{"formula": "tetragonal In4NPAs2", "sg": "I-4", "xc": "PET-OMat-S (machine-learned potential)", "formation enthalpy [eV per atom]": -0.10}
{"formula": "tetragonal AgGa3As2Se2", "sg": "P-4m2", "xc": "MS0", "formation enthalpy [eV per atom]": -0.39}
{"formula": "trigonal SrBeSbH", "sg": "P3m1", "xc": "r2SCAN+rVV10", "formation enthalpy [eV per atom]": -0.74}
{"formula": "tetragonal ordered CuGa0.5Al1.5", "sg": "P-4m2", "xc": "PBEsol", "formation enthalpy [eV per atom]": -0.17}
{"formula": "monoclinic CsMg2Cl5", "sg": "C2", "xc": "PBEsol", "formation enthalpy [eV per atom]": -1.90}
{"formula": "hexagonal SnPbSe2", "sg": "P6_3mc", "xc": "r2SCAN+rVV10", "formation enthalpy [eV per atom]": -0.41}
{"formula": "trigonal CuPdAu7", "sg": "P312", "xc": "r2SCAN", "formation enthalpy [eV per atom]": -0.04}
{"formula": "Zn2GeO4", "sg": "I-42m", "xc": "HSE06", "formation enthalpy [eV per atom]": -1.65}
{"formula": "monoclinic Ba3Pd3Zn3AlSi2", "sg": "Cm", "xc": "HSE06", "formation enthalpy [eV per atom]": -0.56}
{"formula": "cubic ScMnCo4", "sg": "F-43m", "xc": "GAM", "formation enthalpy [eV per atom]": -0.15}
{"formula": "trigonal Pb2BO3Br", "sg": "P321", "xc": "SevenNet-0 (machine-learned potential)", "formation enthalpy [eV per atom]": -1.71}
{"formula": "tetragonal Sc2CS", "sg": "I-42d", "xc": "PBEsol", "formation enthalpy [eV per atom]": -1.02}
{"formula": "rhombohedral Lu2Sc2InN5", "sg": "R3m", "xc": "PET-OMat-S (machine-learned potential)", "formation enthalpy [eV per atom]": -1.49}
{"formula": "monoclinic Ta3CuAl2", "sg": "P2/m", "xc": "PET-OMat-S (machine-learned potential)", "formation enthalpy [eV per atom]": -0.12}
{"formula": "hexagonal Mg3IrGa3Ge2", "sg": "P-62m", "xc": "HSE06", "formation enthalpy [eV per atom]": -0.35}
{"formula": "orthorhombic HfCo5", "sg": "Cmmm", "xc": "HSE06", "remark": "doubtful: the cell isn't fully relaxed", "formation enthalpy [eV per atom]": -0.16}
{"formula": "tetragonal Ca2LaGaN", "sg": "P4/mmm", "xc": "r2SCAN+SOC", "formation enthalpy [eV per atom]": -0.84}
{"formula": "cubic Au3VTe4", "sg": "P-43m", "xc": "LDA", "formation enthalpy [eV per atom]": -0.13}
{"formula": "chalcopyrite magnesium silicon phosphide", "xc": "r2SCAN", "formation enthalpy [eV per atom]": -0.53}
{"formula": "TiRuIrAl", "sg": "F-43m", "xc": "PBEsol", "formation enthalpy [eV per atom]": -0.98}
{"formula": "rhombohedral HgSc4As4S", "sg": "R3m", "xc": "r2SCAN", "formation enthalpy [eV per atom]": -0.98}
{"formula": "Ca3SnGe2Te6", "sg": "P1", "xc": "OFR2", "remark": "doubtful: it includes the strain energy of another functional's geometry", "formation enthalpy [eV per atom]": -0.92}
{"formula": "orthorhombic Ni9Fe2Sn", "sg": "Immm", "xc": "PBEsol", "formation enthalpy [eV per atom]": -0.09}
{"formula": "monoclinic ordered Sn0.25Ge0.75Se0.5Te0.5", "sg": "Cm", "xc": "HSE06", "formation enthalpy [eV per atom]": -0.16}
{"formula": "rhombohedral RbLaO2", "sg": "R3m", "xc": "PBEsol", "formation enthalpy [eV per atom]": -2.66}
{"formula": "trigonal Hf3S4Se2", "sg": "P3m1", "xc": "SOGGA11", "remark": "doubtful: it includes the strain energy of another functional's geometry", "formation enthalpy [eV per atom]": -1.54}
{"formula": "tetragonal ordered NaBeAs0.75P0.25", "sg": "I4mm", "xc": "r2SCAN", "formation enthalpy [eV per atom]": -0.52}
{"formula": "Ru7Al", "sg": "Fmm2", "xc": "MACE-MPA-0 (machine-learned potential)", "formation enthalpy [eV per atom]": -0.06}
{"formula": "AgTl3P2Se2", "sg": "P-4m2", "xc": "r2SCAN+D3(BJ)", "remark": "doubtful: it includes the strain energy of another functional's geometry", "formation enthalpy [eV per atom]": -0.02}
{"formula": "trigonal GaAl2PAs2", "sg": "P3m1", "xc": "LDA", "formation enthalpy [eV per atom]": -0.46}
{"formula": "tetragonal ordered KNa0.5Li0.5Se", "sg": "P-4m2", "xc": "PBEsol", "formation enthalpy [eV per atom]": -1.13}
{"formula": "tetragonal TiRh2Li", "sg": "P4/mmm", "xc": "r2SCAN+rVV10", "formation enthalpy [eV per atom]": -0.65}